Calculated properties

MACE-MPA-0 (machine-learned potential) run on MoPt6Zn (space group P4/mmm, No. 123) finished: modulus of rigidity (Hill average) = 92.29 GPa, Hill Young's modulus EH = 245.6 GPa, elastic stiffness constant C11 = 348.9 GPa, elastic stiffness constant C12 = 196.2 GPa, elastic stiffness constant C13 = 193.1 GPa, elastic stiffness constant C33 = 315.6 GPa